| compound | symmetry | system | theory | remark | result |
|---|---|---|---|---|---|
| Re3B | Cmcm | under 6 GPa pressure | DFT (PBEsol) | - | D(E) averaged from about 0.2 eV below to about 0.2 eV above EF 0.548 states/eV per atom |
| TiMoN | Imma | ε_[010] = +1%, uniaxial | LAK | - | D(E) averaged from about 0.2 eV below to about 0.2 eV above EF 0.555 states/eV per atom |
| InS | Fm-3m | on the lattice of InSe | DFT (PBEsol) | - | D(E) averaged from about 0.2 eV below to about 0.2 eV above EF 0.542 states/eV per atom |
| Mg3Cu3P4 | P-43m | on the lattice of Mg3Cu3As4 | PBEsol+D3 | - | D(E) averaged from about 0.2 eV below to about 0.2 eV above EF 0.584 states/eV per atom |
| RbLaCuO3 | Imm2 | under 8 GPa pressure | DFT (PBEsol) | - | D(E) averaged from about 0.2 eV below to about 0.2 eV above EF 0.146 states/eV per atom |
| NaBi | P4/mmm | - | DFT (PBE) | - | D(E) averaged from about 0.2 eV below to about 0.2 eV above EF 0.401 states/eV per atom; modulus of rigidity (Hill average) 15.04 GPa; E_VRH 38.48 GPa; single-crystal elastic constant C11 72.21 GPa; single-crystal elastic constant C12 10.17 GPa; single-crystal elastic constant C13 13.19 GPa |
| ScTaB2 | Pmn21 | ε_[010] = -0.75%, uniaxial | DFT (PBEsol) | - | D(E) averaged from about 0.2 eV below to about 0.2 eV above EF 0.514 states/eV per atom; energy relative to the unstrained structure 0.754 meV atom⁻¹; uniaxial stress (+ tensile, − compressive) -2.643 GPa |
| GeSi3C3Sn | Pm | - | DFT (PBEsol) | - | D(E) averaged from about 0.2 eV below to about 0.2 eV above EF 0.190 states/eV per atom |
| AlNbAs2Cl2 | P2/m | under 4 GPa pressure | r2SCAN+D3(BJ) | doubtful: the k-mesh, or the interpolation on it, may be too coarse | D(E) averaged from about 0.2 eV below to about 0.2 eV above EF 0.432 states/eV per atom |
| LiPbAlAs2 | Pmmm | - | DFT (PBE) | - | D(E) averaged from about 0.2 eV below to about 0.2 eV above EF 0.463 states/eV per atom |
| Ru3Rh | P-6m2 | (0001)-plane biaxial strain: -1% | WC | - | D(E) averaged from about 0.2 eV below to about 0.2 eV above EF 0.885 states/eV per atom; Fermi velocity averaged over the Fermi surface 5.280 10⁵ m/s |
| rock-salt VC | Fm-3m | (001)-plane biaxial strain: +2% | SCAN | - | D(E) averaged from about 0.2 eV below to about 0.2 eV above EF 0.566 states/eV per atom; Fermi velocity averaged over the Fermi surface 4.727 10⁵ m/s; energy relative to the unstrained structure 16.33 meV atom⁻¹; average in-plane normal stress (+ tensile, − compressive) 13.95 GPa |
| VNbS4 | - | 2D slab, uniaxial Δa/a0 = +2% at fixed transverse dimensions, with a the shortest lattice vector | DFT (PBE) | - | D(E) averaged from about 0.2 eV below to about 0.2 eV above EF 0.410 states/eV per atom; spin polarisation of the electronic states near the Fermi level -35.20 %; highest spin moment of any atom 1.038 μB; energy relative to the unstrained structure 3.353 meV atom⁻¹; uniaxial membrane stress (negative in compression) 1.853 N/m |
| VSnS4 | Cmmm | - | DFT (PBE) | - | D(E) averaged from about 0.2 eV below to about 0.2 eV above EF 0.367 states/eV per atom; spin polarisation of the electronic states near the Fermi level 68.10 %; highest spin moment of any atom 1.133 μB |
| MoCrNi2 | P4/mmm | - | DFT (PBE) | doubtful | D(E) averaged from about 0.2 eV below to about 0.2 eV above EF 1.188 states/eV per atom; Fermi velocity averaged over the Fermi surface 2.899 10⁵ m/s |
| TaWMo2P4 | Pmm2 | - | r2SCAN meta-GGA | - | D(E) averaged from about 0.2 eV below to about 0.2 eV above EF 0.356 states/eV per atom |
| Sb2Te3 | Immm | under 2 GPa pressure | rev-vdW-DF2 | doubtful | D(E) averaged from about 0.2 eV below to about 0.2 eV above EF 0.638 states/eV per atom; enthalpy difference with respect to the R-3m structure 92.85 meV atom⁻¹ |
| CuAlO2 | P4/mmm | - | LDA+U | doubtful | D(E) averaged from about 0.2 eV below to about 0.2 eV above EF 0.107 states/eV per atom |
| CoCu3Sn4 | P3m1 | in the unit cell of CoCu3In4 | DFT (PBEsol) | - | D(E) averaged from about 0.2 eV below to about 0.2 eV above EF 0.597 states/eV per atom; spin polarisation of the electronic states near the Fermi level -26.85 %; highest spin moment of any atom 0.893 μB |
| HfVSe4 | P2/m | (100)-plane biaxial strain: +0.75% | DFT (PBEsol) | doubtful: the average over energy may be far from the value at the Fermi level itself, and can even change the other way | D(E) averaged from about 0.2 eV below to about 0.2 eV above EF 0.468 states/eV per atom; spin polarisation of the electronic states near the Fermi level 73.27 % |
| In3AlSb3As | Pmmm | +1.6% uniaxial strain along [100] | DFT-LDA | - | D(E) averaged from about 0.2 eV below to about 0.2 eV above EF 0.564 states/eV per atom |
| HfTi3MoN5 | R3m | - | DFT (PBE) | - | D(E) averaged from about 0.2 eV below to about 0.2 eV above EF 0.470 states/eV per atom |
| PtPdGe2 | Pmn21 | +2% axial strain along [100] at fixed cross-section | DFT (PBE) | - | D(E) averaged from about 0.2 eV below to about 0.2 eV above EF 0.299 states/eV per atom; energy relative to the unstrained structure 3.637 meV atom⁻¹; uniaxial stress (+ tensile, − compressive) 3.279 GPa |
| Cu3Au-type PtCu3 | - | - | DFT-LDA | - | D(E) averaged from about 0.2 eV below to about 0.2 eV above EF 0.411 states/eV per atom |
| FeCoB2 | Pmc21 | - | DFT (PBE) | - | D(E) averaged from about 0.2 eV below to about 0.2 eV above EF 0.549 states/eV per atom; spin polarisation of the electronic states near the Fermi level -60.79 %; highest spin moment of any atom 1.133 μB |
| ScNbSi2 | Pmc21 | (001)-plane biaxial strain: -1% | PW91 | - | D(E) averaged from about 0.2 eV below to about 0.2 eV above EF 0.267 states/eV per atom |
| MnFePdNi5 | Pmm2 | - | DFT (PBE) | - | D(E) averaged from about 0.2 eV below to about 0.2 eV above EF 0.715 states/eV per atom; spin polarisation of the electronic states near the Fermi level -35.83 %; highest spin moment of any atom 3.320 μB |
| AgInOS | P3m1 | - | DFT (PBE) | - | D(E) averaged from about 0.2 eV below to about 0.2 eV above EF 0.407 states/eV per atom |
| V4WCN4 | P3m1 | in the unit cell of Nb4WCN4 | DFT (PBEsol) | - | D(E) averaged from about 0.2 eV below to about 0.2 eV above EF 0.357 states/eV per atom |
| GePb3C3Sn | Pmm2 | ε_[100] = -0.75%, uniaxial | r2SCAN meta-GGA | - | D(E) averaged from about 0.2 eV below to about 0.2 eV above EF 0.161 states/eV per atom; uniaxial stress (+ tensile, − compressive) -0.873 GPa |
| Cu | Fd-3m | - | DFT-LDA | - | D(E) averaged from about 0.2 eV below to about 0.2 eV above EF 0.332 states/eV per atom |
| Ge3C | P2/m | (001)-plane biaxial strain: -1.2% | r2SCAN meta-GGA | - | D(E) averaged from about 0.2 eV below to about 0.2 eV above EF 0.140 states/eV per atom; energy relative to the unstrained structure 3.045 meV atom⁻¹; average in-plane normal stress (+ tensile, − compressive) -2.333 GPa |